Simulation summary

Task: estimate the HSE06 result for tetragonal CaLa2Te4 in I-42d.
Answer: calculated energy band gap 1.83 eV

Task: estimate the evGW0 result for orthorhombic Rb2S5 in P212121.
Answer: calculated energy band gap 3.84 eV